Calculated properties

| Crystal | Symmetry | Method | Result |
|---|---|---|---|
| Sb₂B₉N₉HBr₃ | #5 | r2SCAN+rVV10 | net magnetic moment 0.00 μB/atom |
| Pt₂CsGe₂ | #69 | r2SCAN | net magnetic moment 0.00 μB/atom |
| MnAl3Ge | F-43m | r2SCAN | volume 15.6 Å³/atom |
| VGe2 | P6222 | r2SCAN | largest atomic moment 0.43 μB; magnetisation 0.11 T; size of the spin polarisation at Fermi level 34 %; lead of parallel spins over the best other order 7 meV per magnetic atom |